Calculated properties

With DD-RSH-CAM, we obtain for Cl on S's site in Bi3In4S10 [P-1] (site 2i at 0.38 0.46 0.67) (remark: further charges may be stable) an ε(+/0) − E_v of 1.63 eV and an E_c − ε(+/0) of 0.00 eV.

With DFT (r2SCAN), we obtain for the (1 0 0) tetragonal BeCd4S5 surface [#82] (terminated by S over Cd and Cd) a Δz of surface S (positive away from the slab center) of 0.21 Å.

Calculations on rhombohedral Bi2PbSe4 [#166] with r2SCAN+rVV10 yield an exfoliation energy of 18.6 meV/Å², an E_exfol/atom of 40 meV/atom and an ionization potential (IP) of the isolated layer of 6.16 eV.

Calculations on the complex formed by a substitutional La impurity at the Hf site and a substitutional Lu impurity at the Hf site in monoclinic hafnium(IV) oxide [#14] with hybrid DFT (HSE06) (remark: the host may rearrange around La_Hf–Lu_Hf(+1); the host may rearrange around La_Hf–Lu_Hf(0)) yield an ε(+/0) − E_v of 0.59 eV and an E_c − ε(+/0) of 5.09 eV.

Calculations on interstitial Cl in bixbyite In2O3 [Ia-3] with DD-RSH-CAM (remark: further charges may be stable) yield a PL FWHM (300 K, hole capture, initial charge -1) of 0.66 eV.

Calculations on the (1 1 1) triclinic UH12C8O6 surface [#2] (terminated by O (out of CO) over H, C, O, H, HCO, C (out of CO) and H, from the bulk band edges) with r2SCAN+rVV10 yield an electron affinity (EA) of 5.95 eV.

Calculations on a substitutional Cl impurity at the O site in orthorhombic PbUO8Se2 [#26] (site 4c at 0.35 0.35 0.61) with r2SCAN with HSE06 band edges yield a zero-phonon transition energy for hole capture by the q = 0 defect of 2.54 eV, a Franck–Condon shift for hole capture at charge 0 of 1.46 eV, an avg. phonon energy (h⁺ capture at q = 0) of 43 meV, a classical barrier ΔE_b for non-radiative hole capture in the 0 charge state of 0.20 eV, an E_em (radiative h⁺ capture, initial charge 0) of 1.08 eV and a PL FWHM (300 K, hole capture, initial charge 0) of 0.71 eV.

Calculations on a substitutional Mg impurity at the Sc site in trigonal FrScSe2O8 [#147] with r2SCAN with HSE06 band edges (remark: further charges may be stable) yield an ε(0/-) − E_v of 2.02 eV and an E_c − ε(0/-) of 4.20 eV.

Calculations on the (1 1 0) monoclinic Ga2BaSi2O8 surface [#15] (terminated by O over Si) with DFT (r2SCAN) yield a mean E_surf of 1.02 J/m^2, a height of occupied surface states above the valence-band maximum (VBM) of 0.88 eV and a mean direction-averaged surface stress (tensile positive) of -0.3 N/m.

Calculations on a substitutional Nb impurity at the Hf site in monoclinic HfAgKTe2Se [#11] (in the growth that favours it most) with r2SCAN+rVV10 with HSE06 band edges yield a defect formation enthalpy with the Fermi energy at midgap of 0.49 eV.

Calculations on the (0001) trigonal InGeTe3 surface [#162] (terminated by 3 Te over Ge, from the bulk band edges) with hybrid DFT (HSE06) yield an E_vac − E_VBM of 5.60 eV.

With hybrid DFT (HSE06), we obtain for As on Ge's site in Ge7Si9 [Pm] (site 1b at 0.38 0.5 1.0) (remark: further charges may be stable) an ε(+/0) − E_v of 0.96 eV and an E_c − ε(+/0) of 0.03 eV.